Computed values

ThCe₂PbGe₄O₁₆ in C2, #5 was studied in r2SCAN meta-GGA, where its mass per unit volume equals 7.24 g cm⁻³, its energy relative to competing phases equals 48 meV/atom and its atomisation energy per atom equals 5.68 eV/atom. PrRbO₂ in R3̄m, #166 was studied in r2SCAN meta-GGA, where its mass per unit volume equals 5.56 g cm⁻³ and its energy relative to competing phases equals -106 meV/atom. Sn4Os3O14 in Cmmm was studied in r2SCAN meta-GGA, where its mass per unit volume equals 8.73 g cm⁻³, its energy relative to competing phases equals 28 meV/atom, its atomisation energy per atom equals 5.16 eV/atom and its total density of states (TDOS) at EF equals 0.13 per eV per atom. Within r2SCAN meta-GGA, Ti₄SiBi₂ in I4/mcm, #140 is found to have a mass per unit volume of 7.75 g cm⁻³, an energy relative to competing phases of -46 meV/atom, an atomisation energy per atom of 4.50 eV/atom and a total density of states (TDOS) at EF of 0.94 per eV per atom.